When ZrO2 (zirconium oxide) (space group P4_2/nmc, #137) (+3% biaxial strain in (001), no Poisson relaxation) is calculated with GW (G₀W₀@PBEsol), the theoretical E_gap is 5.02 eV. Experiment gives unstrained ZrO2 (tetragonal, P42/nmc) a band gap of 5.8 eV. We ran rev-vdW-DF2 on L12 TiZn3 and found that its C44 is 76.67 GPa, its polycrystalline Poisson's ratio ν (Hill average) is 0.312, its polycrystalline longitudinal sound velocity is 4.890 km/s, its shear sound speed (polycrystalline) is 2.557 km/s and its Debye temperature ΘD from the average sound velocity is 347.0 K. When WBiI (space group P-6m2, #187) is calculated with DFT (LDA), the cell volume per atom is 24.1 Å3/atom. When PtGa4 (space group Fmmm, #69) is calculated with PET-OMat-S (machine-learned potential) (remark: doubtful: it relaxed to a cell whose proportions differ from the given one's by over 8%), the incompressibility is 70 GPa.